Simulation summary

According to r2SCAN meta-GGA, a (110) surface slab of Ca3SnSe4 (approximately 12 Å thick, {100} in cubic notation, with magnesium replacing the outermost calcium) has a conduction band minimum below the vacuum level of 3.35 eV.
At the DFT (PBEsol) level, the (110) surface of Pt5Al [P4/mmm] (9.8 Å film) shows a workfunction of 5.41 eV.
According to r2SCAN meta-GGA, Si substituting for Sb in BaInSb [Pnma] (1 in 8) has a substitutional energy of 1.50 eV.
At the HSE06 hybrid DFT level, a (10-10)-oriented surface of Zr3FeAl3Si2 [P-62m] (22.8 Å thick film) shows a mean density of states in a window of roughly ±0.2 eV centred on EF of 0.348 states/eV per atom.
At the HSE06 hybrid DFT level, Ir2Cu2SO5 [Cm] shows a calculated band gap Eg of 0.00 eV.
According to DFT (PBEsol), V5InB2 [Immm] has a polycrystalline transverse sound velocity of 3.235 km s⁻¹ and a θD^el of 464.7 K.
According to SevenNet-0 (machine-learned potential), Ti2VGe2 [P4/mbm] has a formation energy from the elements of -0.59 eV atom⁻¹.
According to r2SCAN meta-GGA, N substituting for O in K2RuO2F4 [C2/m] (1 in 8) has a total spin magnetic moment of the cell of 1 μ_B.
At the PET-OMAD-S (machine-learned potential) level, MgPdAu6 [Fmmm] shows a formation energy from the elements of -0.25 eV atom⁻¹.
At the DFT-LDA level, a (100)-oriented surface of Ti6CN3 [P2_1/m] (8.0 Å thick film) (remark: doubtful: it includes the strain energy of another functional's geometry) shows a surface formation energy of 2.87 J m-2.
At the HSE06 hybrid DFT level, YBiSb4O8BrCl [I4mm] (remark: doubtful: it includes the strain energy of another functional's geometry) shows a formation energy from the elements of -1.62 eV atom⁻¹.
At the PET-OMat-S (machine-learned potential) level, ordered Cd0.25Zn0.75S0.75Se0.25 [Cm] shows a lowest zone-centre optic mode frequency (negative when imaginary) of 52.53 cm-1.
According to vdW-DF3-opt1, a (100)-oriented surface of Ti3Pt2NiGe3 [Imm2] (8.2 Å thick film) (remark: doubtful: it includes the strain energy of another functional's geometry) has a surface formation energy of 2.23 J m-2.
At the DFT (PBEsol) level, a (101)-oriented surface of NbNi [P4/mmm] (13.2 Å thick film) shows a workfunction of 4.73 eV.
According to r2SCAN+SOC, Zr8NbMoGa6 [I-42m] has a mean density of states in a window of roughly ±0.4 eV centred on EF of 0.888 states/eV per atom and a ΔE_mix vs. I4/mcm Zr4NbGa3 and I4/mcm Zr4MoGa3 of -3.355 meV/atom.
At the DFT (PBEsol) level, PtPdAgB [R3m] (remark: without LO-TO splitting) shows an ω_max(Γ) of 515 cm-1.
At the HSE06 hybrid DFT level, ordered In0.25Al0.25Ga0.5As0.5P0.5 [Pm] shows an average distance between Ga and its 4 nearest neighbours of 2.421 angstrom and an average distance between Al and its 4 nearest neighbours of 2.421 angstrom.
At the DFT-LDA level, RbK2I3 [Immm] shows a harmonic mean of the directional hole effective masses of 1.054 m_0.
At the r2SCAN meta-GGA level, Mg2Au3Ag2Hg2 [Cm] shows a mean density of states in a window of roughly ±0.4 eV centred on EF of 0.252 states/eV per atom.
According to DFT (PBEsol), a F_{O} center (site 1 of 2) in FrRbO4 [C2/m] (on 1 of 16 sublattice sites) has a mean density of states in a window of roughly ±0.4 eV centred on EF of 1.234 states/eV per atom.
According to DFT-LDA, a neutral Ti vacancy in TiV2Ir [P42/mmc] (32-atom cell) has a mean density of states in a window of roughly ±0.4 eV centred on EF of 0.914 states/eV per atom.
According to HSE06 hybrid DFT, a neutral v_{Ga} center (next to 6 Ga and 8 Rh) in ScRh4Ga3 [Pmmm] (32-atom host supercell) has a mean density of states in a window of roughly ±0.4 eV centred on EF of 0.193 states/eV per atom.
At the HSE06+D3(BJ) level, an I_{S} center in HfTaSSe3 [P3m1] (on 1 of 4 sublattice sites) (remark: doubtful: it includes the strain energy of another functional's geometry) shows a substitutional energy of -0.04 eV.
At the HSE06 hybrid DFT level, a neutral C_{i} center in HfWRuC [P-6m2] (32-atom host supercell) shows a mean density of states in a window of roughly ±0.4 eV centred on EF of 0.387 states/eV per atom.
At the rVV10 level, a neutral Ti-on-I antisite defect in TiS<sub>2</sub>I<sub>2</sub> [C2/m] (cell size N<sub>atoms</sub> = 30) shows a total spin magnetic moment of the cell of 5 μ_B and a largest on-site spin moment of 1.071 μ_B.
At the MACE-MPA-0 (machine-learned potential) level, Ta3MoIr8Co4 [Cm] shows a mean atomic volume of 14.1 Å³/atom.
According to PBEsol+DMFT, MgMnBi2S4Cl2 [C2/m] (remark: not the ground state) has a largest long-lived d-shell local moment in the paramagnetic state of 4.801 μ_B and a maximum equal-time d-shell moment of 4.822 μ_B.
According to mBEEF, a (10-10)-oriented surface of CaLa2Ag6 [P6/mmm] (21.4 Å thick film) has a workfunction of 3.36 eV.
According to DFT (PBEsol), a (100)-oriented surface of HfNbSn [I4/mmm] (6.0 Å thick film) has a workfunction of 4.41 eV.
At the DFT (PBEsol) level, the (110) surface of Nb3Ru [Cmcm] (10.4 Å film) shows a workfunction of 3.74 eV.
According to HSEsol, a (010)-oriented surface of In2ZrTe3 [C2/m] (6.4 Å thick film) has a calculated direct gap Eg,dir of 0.744 eV.
According to r2SCAN+SOC, N substituting for O (site 1 of 2) in KNaWO2F4 [P4/nmm] (25% N) has a total spin magnetic moment of the cell of 0.992 μ_B, a largest on-site spin moment of 0.492 μ_B and a maximum on-site orbital magnetic moment (absolute value) of 0.003 μ_B.